Simulation summary

At the ωB97M-V//ωB97X-D3(BJ) level, the gas-phase formation of Nb(CH3O)2F3 and HF from Nb(CH3O)F4 and CH3OH by protonolysis shows a Eckart tunneling factor at the highest transition state (100 °C) of 1, a Eckart tunneling factor at the highest transition state (200 °C) of 1, a Eckart tunneling factor at the highest transition state (300 °C) of 1 and a Eckart tunneling factor at the highest transition state (400 °C) of 1.
According to ωB97M-V//ωB97X-D3(BJ), the gas-phase formation of SiH2BrN(CH3)2 and H2 from SiH3N(CH3)2 and HBr by protonolysis has a Eckart tunneling factor at the highest transition state (100 °C) of 1.2, a Eckart tunneling factor at the highest transition state (200 °C) of 1.1, a Eckart tunneling factor at the highest transition state (300 °C) of 1.1 and a Eckart tunneling factor at the highest transition state (400 °C) of 1.1.
At the ωB97M-V//ωB97X-D3(BJ) level, gas-phase ligand exchange between TiHCl3 and SiH4 to form TiH2Cl2 and SiH3Cl shows a Eckart tunneling factor at the highest transition state (100 °C) of 1, a Eckart tunneling factor at the highest transition state (200 °C) of 1, a Eckart tunneling factor at the highest transition state (300 °C) of 1 and a Eckart tunneling factor at the highest transition state (400 °C) of 1.
According to ωB97M-V//ωB97X-D3(BJ), the gas-phase formation of SiCl(OCH3)3 and CH4 from SiCl(CH3)(OCH3)2 and CH3OH by protonolysis has a Eckart tunneling factor at the highest transition state (100 °C) of 3.5, a Eckart tunneling factor at the highest transition state (200 °C) of 2, a Eckart tunneling factor at the highest transition state (300 °C) of 1.6 and a Eckart tunneling factor at the highest transition state (400 °C) of 1.4.
According to ωB97M-V//ωB97X-D3(BJ), the gas-phase formation of SiClI3 and HCl from SiCl2I2 and HI by protonolysis has a Eckart tunneling factor at the highest transition state (100 °C) of 1.1, a Eckart tunneling factor at the highest transition state (200 °C) of 1.1, a Eckart tunneling factor at the highest transition state (300 °C) of 1 and a Eckart tunneling factor at the highest transition state (400 °C) of 1.